Calculated properties

harmonic transition-state theory on rev-vdW-DF2 gives the CH3OH* → CH3* + OH* step on acac-precovered Mo(321) (1.8 acac nm⁻²) (1.67 nm² cell, acac: acetylacetonate) (remark: this method missed its lab check on clean surfaces' barriers; the layer has a lower arrangement that the search missed; the program warned about an electronic state; any barrier to entering the layer is left out) a common logarithm of the reaction probability per surface collision from the gas phase at 300 °C, layer blocking not included of -0.6.
harmonic transition-state theory on optB88-vdW//rev-vdW-DF2 predicts that the reaction Ir(CH2CHCH2)3* → Ir(CH2CHCH2)2(CH2CCH2)* + H* on Ir(111) precovered with 5.6 NH per nm² (1.61 nm² cell) (remark: the same calculation in rev-vdW-DF2 missed its lab check on clean surfaces' barriers; the layer has a lower arrangement that the search missed; the search may have missed a lower arrangement of the layer; any barrier to entering the layer is left out; may be too fast, as any rise to the separated fragments isn't counted) has a common logarithm of the reaction probability per surface collision from the gas phase at 300 °C, layer blocking not included of -4.8.
harmonic transition-state theory on r²SCAN+rVV10//rev-vdW-DF2 predicts that the reaction Ru(CH2CHCHCH2)(PhEt)* → Ru(PhEt)* + CH2CHCHCH2* on Ru(0001) precovered with 3.8 NH per nm² (1.59 nm² cell, PhEt: ethylbenzene) (remark: the same calculation in rev-vdW-DF2 missed its lab check on clean surfaces' barriers; the barrier may be far too high, as the path may not begin at the reactant's lowest pose; DFT didn't follow the whole path; may be too fast, as any rise to the separated fragments isn't counted) has a common logarithm of the reaction probability per surface collision from the gas phase at 300 °C, layer blocking not included of 0.0.
harmonic transition-state theory on RPBE//rev-vdW-DF2 predicts that the surface reaction RhF6_ads → RhF5_ads + F_ads on Rh(111) with 15.9 × 10¹⁴ cm⁻² of preadsorbed Zn (A = 1.01 nm²) (remark: may be too fast, as any rise to the separated fragments isn't counted; further bonds break past the saddle) has a log10 of the probability of reaction per surface impingement from the gas at 300 °C of 0.0.